At the DFT (r2SCAN) level, a neutral Al-on-Ni antisite in Nb2NiAl3 (P63/mmc) (36-atom cell, from the pure elements) shows a formation enthalpy of 0.80 eV.

According to DFT (LDA), a neutral vacant Pt site (Va_Pt) (13-fold site) in PdPt2Ge (Fmmm) (vs. pure elements, 32 atoms/cell) (remark: doubtful: it includes the strain energy of another functional's geometry) has a formation enthalpy of 1.25 eV.

At the BEEF-vdW level, a neutral vacant N site (Va_N) (next to 3 Al) in Al3In3N4As2 (Cm) (vs. pure elements, 36 atoms/cell) (remark: doubtful: it includes the strain energy of another functional's geometry) shows a formation enthalpy of 0.22 eV.

At the PBEsol+D3 level, a neutral vacant As site (Va_As) in B2AsP (P-4m2) (vs. pure elements, 32 atoms/cell) (remark: doubtful: it includes the strain energy of another functional's geometry) shows a formation enthalpy of 5.59 eV.

At the DFT-PBEsol level, a neutral vacant Ta site (Va_Ta) (site 1 of 3) in MoTa3 (Pmma) (32-atom host supercell, Mo-rich regime) shows a formation enthalpy of 4.46 eV.

According to DFT (LDA), a neutral vacant Al site (Va_Al) (site 2 of 2) in Al2In2ScN5 (Cm) (vs. pure elements, 30 atoms/cell) (remark: doubtful: it includes the strain energy of another functional's geometry) has a formation enthalpy of 7.22 eV.

According to PET-OMat-S (machine-learned potential), a neutral Cu vacancy (next to 3 Co and 9 Cu) in CoNiCu2 (P3m1) (36-atom cell, from the pure elements) has a formation enthalpy of 1.11 eV.

At the r2SCAN+rVV10 level, a neutral vacant Si site (Va_Si) in Ti5Si3O (P6_3/mcm) (vs. pure elements, 36 atoms/cell) shows a formation enthalpy of 3.53 eV.

At the DFT (LDA) level, the neutral H interstitial (H_i) in Ti2PBi (P6_3/mmc) (vs. pure elements, 32 atoms/cell) (remark: doubtful: it includes the strain energy of another functional's geometry) shows a formation enthalpy of 0.35 eV.

According to hybrid DFT (HSE06), a neutral O interstitial (O_i) in Ta2ScBa3O9 (P-3m1) (vs. pure elements, 30 atoms/cell) (remark: doubtful: it includes the strain energy of another functional's geometry) has a formation enthalpy of -1.62 eV.

At the SevenNet-0+D3(BJ) (machine-learned potential) level, a neutral Co vacancy in a sheet of CoCl3 (32-atom cell, Cl-rich) shows a formation enthalpy of 0.62 eV.

According to DFT (r2SCAN), a neutral vacant Ga site (Va_Ga) (next to 6 Ru and 3 Sc) in GaRuSc (P-62m) (vs. pure elements, 27 atoms/cell) has a formation enthalpy of 3.11 eV.